Calculated properties

Compound & Space group & Method & Result \\
\hline
Mn3Pd2 & Immm & DFT-r2SCAN & shear modulus G 62 GPa; Young's modulus 160 GPa \\
MgInSi & P21/c & DFT-r2SCAN & E_form -0.04 eV per atom \\
Cu3Zn2O5 & P4_2/mmc, No. 131 & DFT-r2SCAN & maximum magnetic moment on an individual atom 0.63 μ_B; saturation magnetisation μ_0M_s 0.00 T; energetic preference for ferromagnetism over the lowest-lying alternative ordering -24 meV per magnetic atom \\
GaHfBO5 & P2_1/c, No. 14 & DFT-r2SCAN & magnetic moment per atom 0.00 μB/atom \\
YRhGe & Pnma, No. 62 & r2SCAN+rVV10 & theoretical density 7.91 g/cm^3; energy relative to competing phases -33 meV atom⁻¹; cohesive energy (E_coh) 5.80 eV per atom; DOS at EF 0.39 per eV per atom \\
Mn2Pd & C2/m, No. 12 & DFT-r2SCAN & computed band gap 0.00 eV \\
NiSi2S5 & C2/m, No. 12 & r2SCAN+rVV10 & mean atomic volume 20.7 A^3/atom \\
YCrMoN4 & Pmmn, No. 59 & DFT-r2SCAN & magnetic moment per atom 0.00 μB/atom \\
ZnBe2S3 & Cc, No. 9 & r2SCAN+rVV10 & mean atomic volume 15.8 A^3/atom \\
Ti6CrTe & Pm-3, No. 200 & DFT-r2SCAN & theoretical density 5.63 g/cm^3; energy relative to competing phases 72 meV atom⁻¹; cohesive energy (E_coh) 4.38 eV per atom; DOS at EF 1.00 per eV per atom \\
SrPbLa2Ni2Ru2O12 & P-1, No. 2 & DFT-r2SCAN & computed band gap 0.99 eV \\
LiCaAs & Pnma, No. 62 & DFT-r2SCAN & computed band gap 1.57 eV \\
LiGaO2 & I-42d, No. 122 & the relaxation of a second structure type (r2SCAN+rVV10) & DFT band gap change on transformation to the α-NaFeO2-type structure 0.98 eV; V(α-NaFeO2 type)/V(original phase) − 1 -17.8 % \\
Sm2CrNiSi4 & Pmmn & DFT-r2SCAN & mean atomic volume 17.5 A^3/atom \\
W3RhP2 & Pmmn & r2SCAN+rVV10 & theoretical density 13.60 g/cm^3; energy relative to competing phases 49 meV atom⁻¹; cohesive energy (E_coh) 6.73 eV per atom; DOS at EF 0.40 per eV per atom \\
NiScAlS4 & Pnma, No. 62 & HSE06+D3 & E_form -1.47 eV per atom \\